- ZrMnAs2 (P4/nmm): DFT (r2SCAN) absorption cross section per unit volume of a small sphere in water from 400 to 700 nm 15 μm²/μm³, absorption cross section per unit volume of a small sphere in water from 700 to 1350 nm 4.5 μm²/μm³
- Au₈In₂Mg (C2/m): DFT (r2SCAN) mean Mg Bader volume 5.6 Å³, mean Au Bader volume 20.4 Å³, mean In Bader volume 16.1 Å³
- In₂Mg₆Rh (P6̄2m): DFT (r2SCAN) absorption cross section per unit volume of a small sphere in water from 400 to 700 nm 12 μm²/μm³, absorption cross section per unit volume of a small sphere in water from 700 to 1350 nm 3.3 μm²/μm³
- ZrInAl (I41/amd): DFT (r2SCAN) interband ε2 averaged over 800–2500 nm 33
- O₄PtRh (I4₁md): DFT (r2SCAN) bulk resistivity times mean free path along the axis where the product is largest 31.1 ×10⁻¹⁶ Ω m², spin polarization of the current -53 %
- Nd₃O₁₆P₄Tb (Cm): DFT (r2SCAN) energy spacing of the two uppermost valence bands 0.01 eV
- Ag₆Ba₂MgZn (C2/m): DFT (r2SCAN) magnitude of e²qQ/h at the Mg site 9.26 MHz, highest Mg NQR frequency 2.78 MHz, electric field gradient Vzz at Zn -4.46 ×10²¹ V/m², zinc electric field gradient (EFG) asymmetry parameter 0.09, magnitude of e²qQ/h at the Zn site 13.2 MHz, highest Zn NQR frequency 3.94 MHz
- V12Zn3Al (Pmmm): DFT (r2SCAN) V 3d orbital occupancy per atom 4.0, band center ε_3d − EF of occupied V states -1.48 eV, Zn 3d orbital occupancy per atom 9.9, band center ε_3d − EF of occupied Zn states -7.29 eV, Al 3p orbital occupancy per atom 2.7, band center ε_3p − EF of occupied Al states -2.75 eV
- AlTeY₄ (Pnma): DFT (r2SCAN) volume per atom 29 Å3/atom
- KMg₄O₁₂P₃ (Pnnm): DFT (r2SCAN) electric field gradient Vzz at K 2.57 ×10²¹ V/m², potassium electric field gradient (EFG) asymmetry parameter 0.57, magnitude of e²qQ/h at the K site 3.74 MHz, highest K NQR frequency 1.97 MHz
- Ni₅RhSc₆ (Cmmm): DFT (r2SCAN) plasma energy ħω_p 5.73 eV, Fermi velocity vF (rms) 5.64 ×10⁵ m/s, ρ0 × λ 8.64 ×10⁻¹⁶ Ω m², smallest intraband plasma frequency 5.67 eV, ωp,max 5.77 eV, product of resistivity and electron mean free path along the most favourable axis 8.52 ×10⁻¹⁶ Ω m²
- K2CeBiSe4 (P2/m): r²SCAN+rVV10 shortest Bi–Se bond length 2.96 Å, shortest Ce–Se bond length 2.98 Å, shortest K–Se bond length 3.29 Å